Relaxed structures from a DFT study of interstitial Ag at the Zn core of the 30° Shockley partial in ZnS (F-43m)

They can include metastable forms and reference structures, such as a clean host or a free molecule. Learned potentials proposed many of the starting structures, and made any amorphous part.

Carriers that the clean core traps (288 S and 288 Zn atoms, charge -2), relaxed in r2SCAN:
576
Lattice="20.4859 -18.6917 0.9476 19.2474 18.6917 -1.1336 0 0 15.2456" pbc="T T T"
Zn 12.667 9.684 -0.459
Zn 25.904 9.759 -0.523
S 12.691 12.034 -0.452
S 25.895 12.073 -0.483
S 21.553 5.832 -0.372
Zn 17.11 6.579 -0.367
Zn 23.742 6.626 -0.427
S 17.1 8.921 -0.396
S 23.712 8.953 -0.442
Zn 19.301 9.709 -0.392
S 19.314 12.045 -0.367
Zn 14.904 12.807 -0.377
Zn 21.518 12.844 -0.397
Zn 21.624 3.499 -0.289
S 21.553 15.175 -0.328
Zn 17.17 15.94 -0.285
Zn 19.61 0.384 -0.105
Zn 12.993 0.326 -0.027
Zn 17.56 -2.729 0.086
Zn 24.197 -2.723 0.101
S 15.39 -3.521 0.166
S 28.76 -3.446 0.199
Zn 28.743 -5.803 0.299
S 13.264 -6.659 0.362
Zn 11.037 -2.736 0.392
Zn 8.857 -5.843 0.56
S 8.84 -3.544 0.644
S 35.441 -3.544 0.649
Zn 30.995 -2.682 0.574
Zn 4.516 -2.707 0.75
S 37.776 -0.412 0.775
Zn 35.594 0.375 0.837
S 4.586 -0.373 0.856
S 31.108 -0.371 0.864
Zn 2.424 0.412 0.925
Zn 9.139 0.307 0.964
S 35.744 2.709 1.008
Zn 4.835 3.519 1.099
S 9.327 2.675 1.221
Zn 31.39 3.552 1.157
S 31.439 5.876 1.2
S 29.207 2.859 1.295
Zn 7.124 6.6 1.252
S 11.561 5.761 1.411
Zn 27.03 6.673 1.362
S 27.009 8.989 1.371
Zn 24.812 12.867 1.435
Zn 11.575 3.374 1.46
S 18.241 5.821 1.544
S 24.855 5.845 1.469
Zn 13.766 6.545 1.49
Zn 20.437 6.603 1.533
S 13.777 8.901 1.453
S 20.412 8.938 1.511
Zn 15.982 9.685 1.506
Zn 22.61 9.733 1.47
S 16.006 12.029 1.528
S 22.61 12.061 1.5
Zn 18.213 12.82 1.542
S 27.153 -0.437 1.627
S 16.12 2.706 1.6
S 22.743 2.718 1.619
Zn 18.307 3.483 1.624
Zn 24.925 3.512 1.554
S 18.261 15.157 1.613
Zn 20.471 15.962 1.587
S 20.727 -0.397 1.813
Zn 16.315 0.371 1.811
Zn 22.908 0.387 1.791
S 14.168 -0.414 1.883
S 23.087 -15.943 2.036
S 18.686 -3.508 1.998
S 25.334 -3.51 2.019
Zn 20.872 -2.726 1.974
Zn 27.542 -2.7 2.039
Zn 18.693 -15.18 2.077
S 18.763 -12.846 2.139
S 25.377 -12.827 2.12
Zn 20.966 -12.057 2.108
S 20.986 -9.721 2.122
Zn 23.192 -8.945 2.125
S 16.556 -6.623 2.15
S 23.179 -6.609 2.084
Zn 18.743 -5.835 2.088
Zn 25.386 -5.841 2.12
Zn 14.261 -2.733 2.068
Zn 29.206 0.608 2.055
Zn 14.389 -12.061 2.23
S 27.624 -9.734 2.188
Zn 16.579 -8.946 2.173
S 29.849 -6.607 2.225
S 14.39 -9.743 2.259
Zn 29.838 -8.967 2.279
Zn 12.158 -5.876 2.276
S 12.126 -3.587 2.261
Zn 9.97 -8.945 2.403
S 9.954 -6.637 2.449
Zn 32.071 -5.864 2.395
S 32.115 -3.524 2.467
S 5.58 -3.506 2.642
Zn 7.796 -2.697 2.57
Zn 34.338 -2.748 2.559
S 34.484 -0.415 2.721
Zn 38.877 0.392 2.688
S 1.321 -0.391 2.822
S 7.836 -0.389 2.751
Zn 32.263 0.348 2.815
Zn 5.707 0.408 2.766
Zn 34.645 3.494 2.921
S 5.932 2.748 3.005
S 32.46 2.702 3.03
Zn 8.203 3.439 3.111
Zn 30.339 6.656 3.12
S 8.221 5.81 3.165
S 10.455 8.919 3.25
Zn 28.205 3.597 3.27
S 28.136 5.922 3.253
Zn 10.447 6.551 3.299
Zn 25.906 9.758 3.287
S 25.896 12.073 3.328
S 12.764 2.667 3.407
S 26.043 2.719 3.438
S 14.91 5.801 3.407
S 21.556 5.833 3.439
Zn 17.109 6.579 3.442
Zn 23.747 6.623 3.377
S 17.099 8.922 3.414
S 23.714 8.952 3.368
Zn 12.667 9.682 3.351
Zn 19.301 9.709 3.417
S 12.692 12.03 3.357
S 19.313 12.045 3.443
Zn 14.902 12.808 3.433
Zn 21.517 12.844 3.413
S 19.444 2.717 3.54
Zn 14.954 3.452 3.484
Zn 21.629 3.499 3.516
S 21.552 15.175 3.482
Zn 17.169 15.942 3.525
Zn 26.246 0.369 3.622
S 10.933 -0.544 3.702
S 17.444 -0.4 3.731
S 24.03 -0.39 3.706
Zn 19.612 0.386 3.705
Zn 12.993 0.326 3.784
Zn 21.994 -15.167 3.945
S 22.005 -3.499 3.891
Zn 17.562 -2.727 3.897
Zn 24.205 -2.715 3.903
S 19.784 -15.963 3.973
S 22.066 -12.827 4.009
Zn 24.282 -12.051 4.024
S 24.308 -9.706 4.034
Zn 19.88 -8.943 4.029
S 19.863 -6.611 3.996
S 26.533 -6.587 4.035
Zn 22.062 -5.831 3.983
S 15.392 -3.519 3.978
S 28.763 -3.413 3.996
S 15.476 -12.863 4.121
Zn 17.668 -12.064 4.052
S 17.683 -9.732 4.073
Zn 26.525 -8.938 4.085
Zn 15.44 -5.837 4.058
Zn 28.742 -5.773 4.104
Zn 13.284 -8.966 4.174
S 13.266 -6.658 4.173
Zn 11.036 -2.735 4.203
S 11.08 -9.719 4.294
Zn 8.857 -5.843 4.371
Zn 31.021 -2.73 4.386
Zn 29.306 0.609 4.384
S 8.84 -3.544 4.455
S 35.441 -3.543 4.459
Zn 4.515 -2.707 4.56
S 37.78 -0.41 4.587
Zn 35.593 0.371 4.635
S 4.585 -0.373 4.666
Zn 2.423 0.412 4.735
S 31.36 -0.462 4.81
Zn 9.137 0.307 4.775
S 35.745 2.708 4.813
Zn 4.835 3.52 4.91
S 9.326 2.675 5.032
Zn 31.428 3.563 4.951
S 31.453 5.885 5.009
Zn 7.124 6.6 5.063
S 29.263 2.853 5.194
S 11.561 5.761 5.222
Zn 27.031 6.675 5.161
S 27.01 8.99 5.184
Zn 24.812 12.867 5.244
Zn 11.574 3.374 5.27
Zn 24.929 3.512 5.319
S 24.856 5.846 5.278
Zn 13.766 6.545 5.301
Zn 20.436 6.605 5.34
S 13.776 8.901 5.265
S 20.411 8.939 5.32
Zn 15.981 9.685 5.316
Zn 22.61 9.733 5.277
S 16.006 12.029 5.338
S 22.61 12.061 5.31
S 16.119 2.707 5.41
S 22.747 2.722 5.426
Zn 18.306 3.485 5.431
S 18.241 5.823 5.353
Zn 18.213 12.82 5.352
S 18.262 15.157 5.423
Zn 20.472 15.963 5.398
S 20.731 -0.394 5.623
S 27.404 -0.339 5.581
Zn 16.314 0.373 5.62
Zn 22.909 0.392 5.583
S 14.167 -0.414 5.694
S 23.087 -15.942 5.846
S 18.69 -3.504 5.811
S 25.369 -3.476 5.825
Zn 20.876 -2.724 5.783
Zn 27.573 -2.643 5.843
Zn 18.694 -15.179 5.884
S 18.766 -12.844 5.949
S 25.377 -12.826 5.931
Zn 20.969 -12.052 5.918
S 20.992 -9.715 5.933
Zn 23.198 -8.934 5.934
S 23.193 -6.594 5.894
Zn 18.747 -5.832 5.899
Zn 25.402 -5.815 5.924
Zn 14.262 -2.732 5.879
Zn 14.401 -12.055 6.035
S 27.624 -9.733 6
Zn 16.583 -8.942 5.983
S 16.559 -6.619 5.961
S 29.849 -6.606 6.029
S 14.395 -9.738 6.07
Zn 29.837 -8.967 6.087
Zn 12.159 -5.875 6.086
S 12.126 -3.586 6.072
Zn 9.97 -8.944 6.21
Zn 32.078 -5.891 6.214
S 9.954 -6.636 6.26
S 32.131 -3.556 6.299
Zn 34.35 -2.764 6.377
Zn 7.795 -2.696 6.381
S 5.58 -3.506 6.452
Zn 38.879 0.393 6.499
S 1.323 -0.39 6.634
S 7.835 -0.388 6.561
S 34.563 -0.431 6.576
Zn 5.706 0.409 6.576
Zn 32.411 0.409 6.653
Zn 34.694 3.513 6.734
S 5.932 2.749 6.816
S 32.503 2.732 6.849
Zn 8.202 3.44 6.923
Zn 30.343 6.66 6.917
Zn 28.149 3.624 7.041
S 8.221 5.81 6.976
S 28.134 5.932 7.069
Zn 10.447 6.551 7.11
S 10.454 8.919 7.06
Zn 25.904 9.76 7.096
S 25.895 12.074 7.139
S 12.763 2.667 7.218
S 14.908 5.802 7.218
S 21.553 5.836 7.248
Zn 23.743 6.626 7.18
S 17.098 8.922 7.225
S 23.712 8.954 7.178
Zn 12.669 9.674 7.167
Zn 19.3 9.71 7.227
S 12.697 12.022 7.179
Zn 14.909 12.799 7.248
Zn 21.517 12.845 7.223
S 19.441 2.719 7.348
S 26.014 2.75 7.256
Zn 14.952 3.452 7.294
Zn 21.624 3.504 7.316
Zn 17.108 6.58 7.252
S 19.313 12.046 7.254
S 21.552 15.176 7.293
Zn 17.179 15.936 7.341
Zn 26.188 0.422 7.384
S 10.931 -0.544 7.512
S 17.444 -0.399 7.54
S 24.027 -0.389 7.511
Zn 19.611 0.388 7.511
Zn 12.991 0.326 7.593
S 22.014 -3.494 7.701
Zn 17.562 -2.726 7.708
Zn 24.216 -2.719 7.704
S 19.783 -15.961 7.784
Zn 21.995 -15.165 7.755
S 22.066 -12.826 7.821
Zn 24.282 -12.049 7.835
S 24.308 -9.704 7.845
Zn 19.885 -8.938 7.84
S 19.869 -6.606 7.806
S 26.531 -6.584 7.846
Zn 22.067 -5.828 7.792
S 15.392 -3.518 7.789
S 28.757 -3.43 7.811
S 15.486 -12.851 7.933
Zn 17.68 -12.056 7.862
S 17.688 -9.726 7.884
Zn 26.524 -8.938 7.895
Zn 15.441 -5.836 7.869
Zn 28.744 -5.797 7.913
Zn 13.285 -8.964 7.982
S 13.267 -6.657 7.984
Zn 11.035 -2.735 8.014
S 11.08 -9.718 8.104
Zn 8.856 -5.843 8.182
Zn 30.994 -2.769 8.178
S 35.451 -3.552 8.279
S 8.839 -3.544 8.266
Zn 4.516 -2.706 8.371
S 37.808 -0.416 8.414
S 4.586 -0.372 8.478
S 31.21 -0.411 8.516
Zn 2.424 0.413 8.547
Zn 35.64 0.383 8.479
Zn 9.136 0.307 8.585
S 35.761 2.715 8.636
Zn 4.835 3.52 8.721
S 9.326 2.675 8.843
Zn 31.468 3.585 8.752
S 31.444 5.89 8.818
Zn 29.257 0.625 8.875
Zn 7.124 6.601 8.874
S 29.255 2.87 8.967
S 11.561 5.761 9.033
Zn 27.021 6.685 8.975
S 27.008 8.995 8.996
Zn 11.574 3.374 9.082
Zn 24.895 3.535 9.139
S 24.847 5.86 9.091
Zn 13.767 6.543 9.115
Zn 20.432 6.608 9.149
S 13.778 8.899 9.081
S 20.41 8.941 9.131
Zn 15.984 9.681 9.131
Zn 22.607 9.736 9.087
S 22.609 12.064 9.121
Zn 24.811 12.87 9.055
S 16.115 2.707 9.22
S 22.73 2.725 9.236
Zn 18.301 3.486 9.239
S 18.238 5.824 9.164
S 16.01 12.025 9.154
Zn 18.217 12.816 9.167
S 18.267 15.153 9.24
Zn 20.476 15.96 9.212
S 20.728 -0.394 9.43
S 27.317 -0.382 9.377
Zn 16.308 0.373 9.428
Zn 22.9 0.398 9.391
S 14.163 -0.414 9.503
S 18.691 -3.504 9.62
S 25.363 -3.478 9.641
Zn 20.877 -2.724 9.593
S 23.087 -15.941 9.658
Zn 18.711 -15.173 9.701
S 25.378 -12.825 9.742
Zn 20.974 -12.049 9.73
S 20.993 -9.713 9.745
Zn 23.199 -8.934 9.747
S 23.192 -6.593 9.707
Zn 18.747 -5.832 9.709
Zn 25.4 -5.825 9.739
Zn 14.26 -2.733 9.69
Zn 27.581 -2.728 9.679
S 18.77 -12.84 9.763
Zn 14.403 -12.052 9.846
S 27.625 -9.731 9.811
Zn 16.583 -8.941 9.794
S 16.559 -6.619 9.772
S 29.851 -6.605 9.843
S 14.393 -9.737 9.88
Zn 29.84 -8.969 9.899
Zn 12.158 -5.875 9.897
S 12.124 -3.586 9.883
Zn 9.97 -8.943 10.021
Zn 32.076 -5.877 10.022
S 9.953 -6.636 10.071
S 32.117 -3.525 10.098
Zn 34.35 -2.768 10.183
Zn 7.796 -2.696 10.192
S 5.58 -3.504 10.264
Zn 38.895 0.395 10.325
S 7.836 -0.388 10.373
S 34.494 -0.423 10.359
Zn 5.707 0.409 10.388
Zn 32.346 0.419 10.433
S 1.333 -0.392 10.45
Zn 34.69 3.514 10.548
S 5.932 2.749 10.627
S 32.484 2.736 10.656
Zn 8.203 3.44 10.734
Zn 30.344 6.662 10.74
S 8.222 5.81 10.787
Zn 28.122 3.621 10.878
S 28.134 5.92 10.87
Zn 10.448 6.55 10.922
S 10.456 8.919 10.871
Zn 25.9 9.768 10.907
S 12.764 2.667 11.03
S 14.91 5.8 11.032
Zn 23.731 6.637 10.995
S 17.1 8.92 11.039
S 23.708 8.961 10.989
Zn 12.668 9.682 10.977
Zn 19.302 9.708 11.041
S 12.692 12.035 10.986
S 25.894 12.079 10.95
Zn 21.519 12.843 11.037
S 25.996 2.75 11.058
Zn 14.954 3.451 11.108
Zn 21.608 3.509 11.129
S 21.545 5.839 11.058
Zn 17.11 6.578 11.067
S 19.316 12.043 11.068
Zn 14.907 12.803 11.058
S 21.555 15.174 11.107
Zn 26.156 0.439 11.247
S 19.43 2.718 11.157
Zn 17.175 15.939 11.151
S 10.933 -0.543 11.325
S 17.432 -0.402 11.347
S 24.012 -0.394 11.315
Zn 19.595 0.388 11.314
Zn 12.992 0.326 11.407
S 22.008 -3.496 11.513
Zn 17.559 -2.729 11.517
Zn 24.208 -2.726 11.528
S 19.79 -15.96 11.602
Zn 22.001 -15.164 11.57
S 22.068 -12.825 11.633
Zn 24.283 -12.05 11.647
S 19.866 -6.608 11.618
Zn 22.064 -5.831 11.606
S 15.389 -3.52 11.599
S 28.753 -3.439 11.637
S 15.478 -12.851 11.745
Zn 17.677 -12.057 11.675
S 17.685 -9.727 11.696
S 24.307 -9.705 11.657
Zn 19.883 -8.94 11.652
Zn 26.524 -8.941 11.708
S 26.529 -6.587 11.66
Zn 15.439 -5.838 11.68
Zn 28.744 -5.811 11.733
Zn 13.284 -8.965 11.795
S 13.264 -6.658 11.795
Zn 11.036 -2.735 11.826
S 11.077 -9.719 11.915
Zn 8.856 -5.842 11.994
Zn 30.991 -2.76 12.002
S 8.84 -3.543 12.077
S 35.444 -3.546 12.087
Zn 4.518 -2.707 12.184
S 37.778 -0.412 12.213
S 4.59 -0.373 12.291
S 31.184 -0.403 12.311
Zn 35.6 0.381 12.277
Zn 9.137 0.308 12.398
Zn 2.43 0.412 12.363
S 35.749 2.712 12.445
Zn 4.837 3.519 12.534
Zn 31.459 3.581 12.587
S 31.439 5.887 12.634
S 9.326 2.676 12.654
Zn 7.125 6.599 12.686
Zn 29.248 0.626 12.801
S 29.243 2.873 12.774
S 11.561 5.762 12.846
Zn 27.016 6.688 12.783
S 27.006 8.998 12.8
Zn 11.575 3.374 12.894
S 24.841 5.863 12.896
Zn 13.767 6.546 12.926
S 13.777 8.902 12.889
S 20.412 8.938 12.946
Zn 15.983 9.684 12.942
Zn 22.609 9.734 12.905
S 22.61 12.062 12.936
Zn 24.812 12.868 12.87
S 16.118 2.705 13.035
S 22.716 2.725 13.039
Zn 24.879 3.541 12.962
S 18.24 5.821 12.979
Zn 20.435 6.604 12.969
S 16.008 12.028 12.963
Zn 18.215 12.818 12.977
S 18.263 15.156 13.048
Zn 20.474 15.961 13.022
Zn 18.305 3.483 13.058
S 20.699 -0.401 13.231
S 27.291 -0.39 13.168
Zn 16.313 0.371 13.245
Zn 22.861 0.397 13.192
S 14.166 -0.415 13.317
S 18.683 -3.509 13.431
Zn 20.869 -2.729 13.406
S 23.09 -15.942 13.472
Zn 18.702 -15.176 13.513
Zn 20.97 -12.053 13.542
S 23.188 -6.598 13.519
Zn 18.743 -5.836 13.521
S 25.355 -3.482 13.457
Zn 14.261 -2.733 13.502
Zn 27.572 -2.734 13.515
S 18.765 -12.842 13.574
S 25.378 -12.826 13.554
S 20.99 -9.716 13.557
S 27.625 -9.735 13.622
Zn 16.58 -8.944 13.607
Zn 23.196 -8.937 13.559
S 16.555 -6.622 13.583
Zn 25.396 -5.828 13.557
Zn 14.398 -12.054 13.664
S 14.389 -9.739 13.693
Zn 29.84 -8.973 13.712
S 29.851 -6.611 13.657
Zn 12.158 -5.876 13.709
S 12.125 -3.587 13.695
Zn 9.969 -8.943 13.836
Zn 32.072 -5.867 13.835
S 9.953 -6.636 13.882
S 32.108 -3.52 13.912
Zn 34.339 -2.762 13.995
Zn 7.796 -2.696 14.005
S 5.581 -3.505 14.077
Zn 38.879 0.392 14.126
S 7.838 -0.388 14.186
S 34.483 -0.421 14.162
Zn 5.709 0.408 14.202
S 1.322 -0.391 14.257
Zn 32.319 0.397 14.298
S 5.934 2.748 14.44
Zn 34.67 3.508 14.363
S 32.475 2.728 14.473
Zn 8.204 3.44 14.546
S 8.222 5.81 14.599
Zn 30.336 6.657 14.563
Zn 28.113 3.632 14.708
S 28.122 5.937 14.67
Zn 10.448 6.551 14.734
S 10.455 8.919 14.685
S 12.764 2.667 14.842
S 14.91 5.801 14.842
S 25.979 2.748 14.851
Zn 14.955 3.451 14.92
Zn 26.099 0.43 15.027
S 19.441 2.715 14.975
S 10.934 -0.544 15.137
S 23.948 -0.401 15.1
S 17.441 -0.402 15.165
S 21.997 -3.504 15.323
S 19.784 -15.963 15.411
Zn 21.995 -15.167 15.381
S 22.065 -12.828 15.444
S 19.86 -6.613 15.429
Zn 22.058 -5.836 15.418
Zn 17.671 -12.061 15.487
Zn 24.281 -12.053 15.458
S 17.682 -9.731 15.507
S 24.306 -9.709 15.468
Zn 19.879 -8.944 15.463
Zn 26.523 -8.944 15.519
S 26.528 -6.593 15.471
Zn 15.439 -5.839 15.493
S 15.475 -12.855 15.557
Zn 13.282 -8.967 15.61
S 11.077 -9.72 15.727
